Q: What does r²SCAN give for CsCl-type TmAu [Pm-3m] (remark: 4f levels left out)?
A: The calculated band gap is 0.0 eV.

Q: What does r²SCAN give for Ca2RhSi2 [C2/m]?
A: The bulk modulus is 68 GPa.